Compound; Space group; Theory; Remark; Energy of H2's fragments side by side in r2SCAN [eV]
Ir₃La₃O₁₁(110) slab; Pn3̄, #201; r2SCAN meta-GGA; on the O side of (110), next to Ir and O; -2.09